Simulation summary

bismuth tellurium chloride [P6₃mc] (-1% biaxial strain parallel to (0001)) was studied in revPBE+D3(BJ) (remark: without LO-TO splitting), where its highest optical phonon frequency at Γ equals 209 cm⁻¹.

Within SevenNet-l3i5 (machine-learned potential), ordered Ta₀.₅Nb₀.₅ [Cmmm] (sheared by +1.5% between the [010] and [001] axes) (remark: without LO-TO splitting) is found to have a highest optical phonon frequency at Γ of 186 cm⁻¹.